DFT results

compound, system, method, remark, result
gaseous Ga(acac)⁺, "doublet, cation of: (acetylacetonato)gallium", ωB97X-D3(BJ), -, stockholder (Hirshfeld) charge on Ga 0.77 e; Hirshfeld charge of the acetylacetonate ligand 0.23 e; Hirshfeld spin on Ga 0.84; Hirshfeld spin population on the acetylacetonato ligand 0.16
chlorine transfer to the surface (MoOCl₄* → MoOCl₃* + Cl*) on tetragonal MoSi₂(112) with Si termination and an initial Si adatom density of 16.9 nm⁻², A = 1.24 nm², RPBE//rev-vdW-DF2, the surface itself rearranges; the layer rearranges into a lower form than its reference; the layer has a lower arrangement that the search missed; the saddle has no imaginary mode on a rigid slab; counts from the reactant's rearranged layer; the saddle is mainly another motion than the bond's breaking, activation energy from the adsorbed reactant 0.15 eV
dissociative attachment of an electron to the isolated 1:1 pyridine adduct of AlH₃ to give the AlH₃⁻ anion and free pyridine, py: pyridine, B2GP-PLYP-D3(BJ)//ωB97X-D3(BJ), not checked against measurements, 0 K thermochemical threshold energy 0.99 eV
the gas-phase dissociation cod → C8H11 (SMILES [CH]1/C=C\CC/C=C\C1) + H, "parent molecule: 1,5-cyclooctadiene", ωB97M-V//ωB97X-D3(BJ), not checked against measurements, bond dissociation energy at 0 K 3.61 eV